Simulation summary

CdSb2S4 in C2/m
functional: r2SCAN+rVV10
hole mass (along c): 0.57 m_e
hole mass (along b): 1.7 m_e
hole mass (normal to the bc plane): 4.3 m_e

In5ICl4 in C2/m
functional: r2SCAN+rVV10
hole mass (at 8° from a): 0.23 m_e
hole mass (along b): 0.24 m_e
hole mass (at 8° from the normal to the ab plane): 4.2 m_e

AuCa2LiN2 in P42/mnm
functional: r²SCAN
hole mass (in the ab plane): 1.5 m_e
hole mass (along c): 11 m_e

La2SnI2 in P-3m1
functional: r2SCAN+rVV10
hole mass (in the ab plane): 1.1 m_e
hole mass (along c): 16 m_e